Compound & Method & Remark & Result \\
\hline
CoTl in contact with ZrO$_2$ & DFT (r2SCAN) & a learned potential made the glass; this method failed a lab check: effective work function on HfO₂ & EWF 4.06 eV \\
film of orthorhombic BaAu$_2$P$_4$(001) on rhombohedral InF$_3$(01-12) & r2SCAN+rVV10 with HSE06 band edges & - & conduction band offset E$_c$(BaAu$_2$P$_4$) − E$_c$(InF$_3$) -0.277 eV \\